Task: estimate the r2SCAN meta-GGA result for an O atom (bonded to 2 In, 1 Ga and 1 Zn at 1.86 to 2.38 Å) in a-InGaZnO (In:Ga:Zn = 1:2:1) (undefected host, quenched structure no. 6) (remark: such values missed their lab check; a learned potential made the glass).
Answer: oxygen-17 quadrupolar coupling C_Q -3.55 MHz and EFG asymmetry parameter η 0.23

Q: What does LAK on r2SCAN geometries give for an O atom (bonded to 2 Ga and 1 Zn; 1.82 Å from the defect) at interstitial H (charge -1; as a hydroxyl; nearest metals Zn at 2.5 Å, Ga at 2.5 Å, Zn at 2.6 Å, Ga at 2.7 Å and Zn at 2.8 Å) in a-InGaZnO (In:Ga:Zn = 1:1:2) (remark: such values missed their lab check; a learned potential made the glass; metals trap two of the electrons, and in HSE06 such forms are almost never as stable as charge +1; includes a lasting rearrangement of the glass)?
A: The oxygen-17 quadrupolar coupling C_Q is 4.59 MHz.

Task: estimate the LAK on r2SCAN geometries result for an O atom (bonded to 1 In, 1 Ga and 2 Zn; 3.56 Å from the defect) at an O vacancy (charge +2; the missing O was bonded to 2 In and 2 Zn; nearest metals In at 2.0 Å, In at 2.2 Å, Zn at 2.6 Å, Zn at 2.9 Å and Zn at 3.1 Å) in amorphous In-Ga-Zn oxide (In:Ga:Zn = 3:1:1) (remark: such values missed their lab check; a learned potential made the glass; includes a lasting rearrangement of the glass).
Answer: oxygen-17 quadrupolar coupling C_Q 2.69 MHz

Q: What does LAK on r2SCAN geometries give for an O atom (bonded to 1 In and 2 Ga; 3.49 Å from the defect) at an O vacancy (charge 0; the missing O was bonded to 2 In and 2 Ga; nearest metals In at 1.8 Å, Ga at 2.1 Å, Ga at 2.1 Å, In at 2.6 Å and Ga at 3.3 Å) in amorphous ternary oxide containing indium and gallium in a mole ratio of 1 to 2 (remark: such values missed their lab check; a learned potential made the glass)?
A: The oxygen-17 quadrupolar coupling C_Q is 4.30 MHz.

Q: What does r2SCAN meta-GGA give for an O atom (bonded to 4 Zn; 3.96 Å from the defect) at an O vacancy holding one H (charge +1; as H on metal; the missing O was bonded to 4 Zn; nearest metals Zn at 1.6 Å, Zn at 2.0 Å, Zn at 2.1 Å, Zn at 2.9 Å and Zn at 3.5 Å) in amorphous Ga-Zn oxide (Ga:Zn = 1:5) (remark: such values missed their lab check; a learned potential made the glass)?
A: The oxygen-17 quadrupolar coupling C_Q is -2.41 MHz and the EFG asymmetry parameter η is 0.73.

Q: What does HSE06 on r2SCAN geometries give for an O atom (bonded to 2 In and 2 Zn; 2.86 Å from the defect) at interstitial H (charge -1; as a hydroxyl; nearest metals Zn at 2.4 Å, Zn at 2.5 Å, Zn at 2.8 Å, Zn at 2.8 Å and Zn at 2.8 Å) in amorphous ternary oxide containing indium and zinc in a mole ratio of 1 to 1 (remark: such values missed their lab check; a learned potential made the glass; it may ionize in a larger cell; metals trap two of the electrons, and in HSE06 such forms are almost never as stable as charge +1)?
A: The oxygen-17 quadrupolar coupling C_Q is -1.26 MHz.

Task: estimate the LAK on r2SCAN geometries result for an O atom (bonded to 1 In, 1 Ga and 1 Zn; 3.51 Å from the defect) at interstitial H (charge -1; as H on metal; nearest metals Ga at 1.7 Å, Zn at 1.8 Å, Ga at 2.7 Å, Ga at 3.1 Å and In at 3.2 Å) in amorphous In-Ga-Zn oxide (In:Ga:Zn = 2:3:1) (remark: such values missed their lab check; a learned potential made the glass; usually not the lowest form at this charge).
Answer: oxygen-17 quadrupolar coupling C_Q 5.84 MHz

Q: What does HSE06 on r2SCAN geometries give for an O atom (bonded to 1 In and 3 Zn at 1.95 to 2.19 Å) in amorphous ternary oxide containing indium and zinc in a mole ratio of 2 to 1 (undefected host, quenched structure no. 4) (remark: such values missed their lab check; a learned potential made the glass)?
A: The oxygen-17 quadrupolar coupling C_Q is 3.40 MHz.

Task: estimate the HSE06 on r2SCAN geometries result for an O atom (bonded to 3 In and 1 Zn at 1.89 to 2.41 Å) in amorphous In-Ga-Zn oxide (In:Ga:Zn = 3:2:1) (defect-free, quenched sample 8) (remark: such values missed their lab check; a learned potential made the glass).
Answer: oxygen-17 quadrupolar coupling C_Q 2.61 MHz

Task: estimate the LAK on r2SCAN geometries result for an O atom (bonded to 2 Ga and 2 Zn; to 2 Ga and 1 Zn without the defect; 2.96 Å from the defect) at an O vacancy (charge 0; the missing O was bonded to 2 Ga and 1 Zn; nearest metals Ga at 1.6 Å, Zn at 1.7 Å, Ga at 2.8 Å, Zn at 3.0 Å and Ga at 3.2 Å) in amorphous Ga-Zn oxide (Ga:Zn = 1:1) (remark: such values missed their lab check; a learned potential made the glass).
Answer: oxygen-17 quadrupolar coupling C_Q 5.04 MHz

Task: estimate the r2SCAN meta-GGA result for an O atom (bonded to 2 In and 1 Ga at 1.91 to 2.14 Å) in amorphous ternary oxide containing indium and gallium in a mole ratio of 1 to 1 (undefected host, quenched structure no. 8) (remark: such values missed their lab check; a learned potential made the glass).
Answer: oxygen-17 quadrupolar coupling C_Q 5.74 MHz and EFG asymmetry parameter η 0.32

Q: What does HSE06 on r2SCAN geometries give for an O atom (bonded to 2 In and 1 Zn; 1.63 Å from the defect) at interstitial H (charge -1; as a hydroxyl; nearest metals Ga at 2.3 Å, In at 2.7 Å, Zn at 2.7 Å, In at 2.9 Å and In at 3.0 Å) in amorphous In-Ga-Zn oxide (In:Ga:Zn = 2:1:3) (remark: such values missed their lab check; a learned potential made the glass; the structure isn't a minimum in HSE06; it may ionize in a larger cell; metals trap two of the electrons, and in HSE06 such forms are almost never as stable as charge +1)?
A: The oxygen-17 quadrupolar coupling C_Q is 3.51 MHz.

Task: estimate the r2SCAN meta-GGA result for an O atom (bonded to 4 In; 3.61 Å from the defect) at an O vacancy holding two H (charge +2; as one H on metal and a hydroxyl; the missing O was bonded to 3 In; nearest metals In at 2.0 Å, In at 2.3 Å, In at 2.7 Å, Zn at 2.8 Å and In at 3.5 Å) in amorphous In-Zn oxide (In:Zn = 5:1) (remark: such values missed their lab check; a learned potential made the glass; the sign means little, as η is near 1).
Answer: oxygen-17 quadrupolar coupling C_Q 3.01 MHz and EFG asymmetry parameter η 0.94

Q: What does r2SCAN meta-GGA give for an O atom (bonded to 3 In at 1.97 to 2.20 Å) in a-InGaZnO (In:Ga:Zn = 10:1:1) (undefected host, quenched structure no. 5) (remark: such values missed their lab check; a learned potential made the glass)?
A: The oxygen-17 quadrupolar coupling C_Q is 3.73 MHz and the EFG asymmetry parameter η is 0.64.

Q: What does LAK on r2SCAN geometries give for an O atom (bonded to 4 Zn; to 5 Zn without the defect; 2.79 Å from the defect) at an O vacancy (charge +2; the missing O was bonded to 1 Ga and 3 Zn; nearest metals Zn at 2.0 Å, Zn at 2.1 Å, Zn at 2.1 Å, Ga at 2.5 Å and Zn at 3.2 Å) in a-InGaZnO (In:Ga:Zn = 1:3:6) (remark: such values missed their lab check; a learned potential made the glass)?
A: The oxygen-17 quadrupolar coupling C_Q is 3.23 MHz.

Q: What does LAK on r2SCAN geometries give for an O atom (bonded to 1 In and 2 Ga; 3.27 Å from the defect) at an O vacancy (charge +2; the missing O was bonded to 3 Ga; nearest metals Ga at 2.4 Å, Ga at 2.7 Å, Ga at 2.9 Å, Ga at 3.3 Å and Ga at 3.5 Å) in amorphous In-Ga-Zn oxide (In:Ga:Zn = 1:4:1) (remark: such values missed their lab check; a learned potential made the glass)?
A: The oxygen-17 quadrupolar coupling C_Q is 5.03 MHz.

Task: estimate the HSE06 on r2SCAN geometries result for an O atom (bonded to 2 In and 2 Zn; 2.71 Å from the defect) at an O vacancy holding one H (charge +1; as H on metal; the missing O was bonded to 1 In and 3 Zn; nearest metals In at 1.8 Å, Zn at 2.1 Å, Zn at 2.2 Å, Zn at 2.2 Å and In at 3.3 Å) in amorphous In-Zn oxide (In:Zn = 1:3) (remark: such values missed their lab check; a learned potential made the glass).
Answer: oxygen-17 quadrupolar coupling C_Q -2.48 MHz

Task: estimate the r2SCAN meta-GGA result for an O atom (bonded to 3 Ga; 3.97 Å from the defect) at an O vacancy (charge +2; the missing O was bonded to 4 Ga; nearest metals Ga at 2.1 Å, Ga at 2.2 Å, Ga at 2.3 Å, Ga at 2.5 Å and Ga at 3.4 Å) in amorphous Ga2O3 (remark: such values missed their lab check; a learned potential made the glass).
Answer: oxygen-17 quadrupolar coupling C_Q 4.70 MHz and EFG asymmetry parameter η 0.39

Q: What does r2SCAN meta-GGA give for an O atom (bonded to 1 In, 1 Ga and 1 Zn; 3.46 Å from the defect) at an O vacancy (charge 0; the missing O was bonded to 1 In, 1 Ga and 1 Zn; nearest metals Zn at 1.5 Å, In at 1.6 Å, Ga at 2.6 Å, Ga at 3.3 Å and In at 3.7 Å) in a-InGaZnO4 cooled at a rate of 3 × 10¹² K/s (remark: such values missed their lab check; a learned potential made the glass)?
A: The oxygen-17 quadrupolar coupling C_Q is 5.73 MHz and the EFG asymmetry parameter η is 0.21.

Q: What does r2SCAN meta-GGA give for an O atom (bonded to 3 Ga; 2.70 Å from the defect) at an O vacancy with one H 3.2 Å away (charge -1; as H on metal; the missing O was bonded to 3 Ga; the metals nearest to the vacant site are Ga at 1.6 Å, In at 1.8 Å, Ga at 2.1 Å, Ga at 3.1 Å and Ga at 3.4 Å) in amorphous In-Ga oxide (In:Ga = 1:5) (remark: such values missed their lab check; a learned potential made the glass; metals trap two of the electrons, and in HSE06 such forms are almost never as stable as charge +1)?
A: The oxygen-17 quadrupolar coupling C_Q is 4.56 MHz and the EFG asymmetry parameter η is 0.26.

Q: What does LAK on r2SCAN geometries give for an O atom (bonded to 4 In; 3.75 Å from the defect) at interstitial H (charge -1; as H on metal; nearest metals In at 2.1 Å, In at 2.2 Å, In at 2.4 Å, In at 2.5 Å and In at 3.2 Å) in amorphous-phase In2O3 (remark: such values missed their lab check; a learned potential made the glass; usually not the lowest form at this charge; includes a lasting rearrangement of the glass)?
A: The oxygen-17 quadrupolar coupling C_Q is -1.49 MHz.

Task: estimate the r2SCAN meta-GGA result for an O atom (bonded to 2 In and 2 Ga; to 1 In and 2 Ga without the defect; 2.36 Å from the defect) at an O vacancy holding one H (charge -1; as H on metal; the missing O was bonded to 3 In and 1 Ga; nearest metals In at 1.9 Å, Ga at 2.1 Å, In at 2.1 Å, In at 2.6 Å and In at 3.3 Å) in amorphous ternary oxide containing indium and gallium in a mole ratio of 2 to 1 (remark: such values missed their lab check; a learned potential made the glass; the structure isn't a minimum in HSE06; it may ionize in a larger cell; metals trap two of the electrons, and in HSE06 such forms are almost never as stable as charge +1).
Answer: oxygen-17 quadrupolar coupling C_Q 1.97 MHz and EFG asymmetry parameter η 0.76

Q: What does r2SCAN meta-GGA give for an O atom (bonded to 3 Ga; 2.67 Å from the defect) at interstitial H (charge -1; as a hydroxyl; nearest metals Ga at 2.4 Å, Ga at 2.5 Å, Ga at 2.8 Å, Ga at 3.0 Å and Ga at 3.2 Å) in amorphous ternary oxide containing gallium and zinc in a mole ratio of 5 to 1 (remark: such values missed their lab check; a learned potential made the glass; metals trap two of the electrons; includes a lasting rearrangement of the glass)?
A: The oxygen-17 quadrupolar coupling C_Q is 5.05 MHz and the EFG asymmetry parameter η is 0.61.

Task: estimate the HSE06 on r2SCAN geometries result for an O atom (bonded to 3 Ga at 1.87 to 1.95 Å) in amorphous Ga-Zn oxide (Ga:Zn = 2:1) (defect-free, quenched sample 4) (remark: such values missed their lab check; a learned potential made the glass).
Answer: oxygen-17 quadrupolar coupling C_Q 6.50 MHz

Q: What does r2SCAN meta-GGA give for an O atom (bonded to 1 In and 2 Zn; 1.49 Å from the defect) at an O vacancy holding two H (charge +2; as one H on metal and a hydroxyl; the missing O was bonded to 2 In and 2 Zn; nearest metals Zn at 1.9 Å, Zn at 1.9 Å, In at 2.6 Å, In at 2.9 Å and Zn at 3.3 Å) in amorphous ternary oxide containing indium and zinc in a mole ratio of 1 to 5 (remark: such values missed their lab check; a learned potential made the glass)?
A: The oxygen-17 quadrupolar coupling C_Q is 1.84 MHz and the EFG asymmetry parameter η is 0.29.

Task: estimate the r2SCAN meta-GGA result for an O atom (bonded to 2 Ga and 2 Zn; 3.08 Å from the defect) at an O vacancy holding one H (charge +1; as H on metal; the missing O was bonded to 4 Zn; nearest metals Zn at 1.7 Å, Zn at 1.9 Å, Zn at 2.1 Å, Zn at 2.4 Å and Zn at 3.4 Å) in amorphous ternary oxide containing gallium and zinc in a mole ratio of 1 to 2 (remark: such values missed their lab check; a learned potential made the glass).
Answer: oxygen-17 quadrupolar coupling C_Q 2.07 MHz and EFG asymmetry parameter η 0.85

Task: estimate the r2SCAN meta-GGA result for an O atom (bonded to 3 In; to 4 In without the defect; 3.24 Å from the defect) at an O vacancy with one H 3.5 Å away (charge -1; as H on metal; the missing O was bonded to 2 In and 1 Ga; the metals nearest to the vacant site are In at 1.7 Å, In at 1.8 Å, In at 2.1 Å, In at 3.0 Å and In at 3.6 Å) in a-InGaZnO (In:Ga:Zn = 4:1:1) (remark: such values missed their lab check; a learned potential made the glass; it may ionize in a larger cell; metals trap two of the electrons, and in HSE06 such forms are almost never as stable as charge +1).
Answer: oxygen-17 quadrupolar coupling C_Q 4.45 MHz and EFG asymmetry parameter η 0.21

Q: What does HSE06 on r2SCAN geometries give for an O atom (bonded to 3 In and 1 Zn at 2.03 to 2.22 Å) in a-InGaZnO (In:Ga:Zn = 5:1:3) (undefected host, quenched structure no. 6) (remark: such values missed their lab check; a learned potential made the glass)?
A: The oxygen-17 quadrupolar coupling C_Q is -1.50 MHz.

Q: What does r2SCAN meta-GGA give for an O atom (of a hydroxyl; neighbours In at 2.24 Å (which has 6 O), In at 2.25 Å (5 O), Zn at 2.27 Å (5 O); H at 0.970 Å; 0.97 Å from the defect) at interstitial H (charge +1; as a hydroxyl; nearest metals In at 2.6 Å, In at 2.6 Å, Zn at 2.7 Å, Zn at 2.7 Å and In at 3.0 Å) in a-InGaZnO (In:Ga:Zn = 5:1:6) (remark: such values missed their lab check; a learned potential made the glass)?
A: The oxygen-17 quadrupolar coupling C_Q is -6.35 MHz and the EFG asymmetry parameter η is 0.74.

Q: What does HSE06 on r2SCAN geometries give for an O atom (bonded to 2 In and 1 Ga; 3.31 Å from the defect) at an O vacancy with one H 3.2 Å away (charge -1; as H on metal; the missing O was bonded to 4 In; the metals nearest to the vacant site are In at 1.8 Å, In at 1.8 Å, In at 2.4 Å, In at 3.8 Å and In at 3.8 Å) in amorphous ternary oxide containing indium and gallium in a mole ratio of 3 to 1 (remark: such values missed their lab check; a learned potential made the glass; metals trap two of the electrons, and in HSE06 such forms are almost never as stable as charge +1)?
A: The oxygen-17 quadrupolar coupling C_Q is 5.66 MHz.